DFT results

Task: estimate the ωB97M-V//r²SCAN+rVV10 result for the reaction C4H12NOSi* + H* → C4H13NOSi at a full inhibitor layer of bis(dimethylamino)dimethylsilane (bound by SiMe2(NMe2)2 + H* → SiC4H12N* + C2H7N; 0.7 per nm²) on model SiOCH: methylated a-SiO2, 2.8 Si-CH3 nm⁻², 1.4 OH nm⁻² (1.45 nm² cell) (remark: r2SCAN+rVV10 missed its lab check on layers' densities and losses; from a constrained structure, not a true saddle; one patch of a glass that a learned potential made; the products lie above the transition state; the saddle may be that of another motion; the slab may have a lower form).
Answer: activation energy Ea 5.75 eV

Q: What does HSE06-D3(BJ)//r²SCAN+rVV10 with a CCSD(T) cluster correction give for the reaction AsH2C(CH3)3(g) → AsHC(CH3)3* + H* (dissociative adsorption) at two bonded surface atoms (bare Si and bare Si) on Si(110) with H termination away from the reaction site (1.25 nm² cell) (remark: r2SCAN+rVV10 missed its lab check on barriers)?
A: The surface reaction barrier from the adsorbed reactant, E_act is 0.73 eV, the ETS relative to separated reactants is -0.56 eV and the reverse barrier height Eb,rev is 1.82 eV.